Computed values

Q: What does RPBE + transition-state theory with a kT/h prefactor give for a regular Si-Si bond site in the near-interface region of Si(001) with a nitrided SiO2 dielectric (1.2 Å into the Si from interface 1, total charge 0, reaction: Si-Si + H2S → Si-SH + H-Si) (remark: one path at one site in one model; not checked against measurements)?
A: The log10 of the forward rate constant (s⁻¹) from the ZPE-corrected barrier at 125 °C is -14.4, the log10 of the forward rate constant (s⁻¹) from the ZPE-corrected barrier at 400 °C is -3.0, the log10(k_rev/s⁻¹) with zero-point energy correction at 125 °C is 1.5 and the log10(k_rev/s⁻¹) with zero-point energy correction at 400 °C is 6.4.